Calculated properties

We ran PBEsol+DMFT on PdRh2Ga3 in No. 123 and found that its long-time d-shell moment in the paramagnet (maximum over sites) is 0.024 μB, its maximum equal-time d-shell moment is 1.172 μB and its quasiparticle mass enhancement is 1.067. When MgCd4SeS4 in No. 82 is calculated with r²SCAN, the CBM effective mass is 0.18 m_e. We ran DD-RSH-CAM on ZnIn2PbCl6 in R3 and found that its computed E_g^dir is 4.376 eV. When hcp V in P63/mmc is calculated with PBEsol+DMFT, the long-time d-shell moment in the paramagnet (maximum over sites) is 0.349 μB, the maximum equal-time d-shell moment is 1.944 μB and the quasiparticle mass enhancement is 1.375. When Mg3TaN3 in No. 63 (biaxially strained by -1% in the (100) plane) is calculated with PBEsol (remark: without LO-TO splitting), the maximum zone-center phonon frequency (no LO-TO splitting) is 844 cm⁻¹. When ZrPd2Cd in No. 225 (constrained to the ZrPd2In lattice) is calculated with HSE06, the computed energy band gap is 0.00 eV. When BaCaCuGe in No. 160 is calculated with PBEsol, the electron-phonon resistivity at 300 K is 93.8 μΩ-cm. When MnPt5 in No. 65 is calculated with SOGGA, the formation enthalpy is -0.21 eV per atom. When AgCuZnSiSe4 in No. 82 is calculated with evGW@r2SCAN, the computed E_g^dir is 1.855 eV. When In4Co in No. 139 is calculated with HSE06, the formation enthalpy is 0.24 eV per atom. When YScCuAg in P4mm (on the lattice of YScAuAg) is calculated with HSE06, the average DOS within approximately ±0.2 eV of the Fermi level is 0.560 states/eV per atom and the Fermi velocity averaged over the Fermi surface is 5.028 10⁵ m/s. When CdZn3S2Se2 in R3m is calculated with MACE-MPA-0+D3(BJ) (machine-learned potential), the formation enthalpy is -0.70 eV per atom.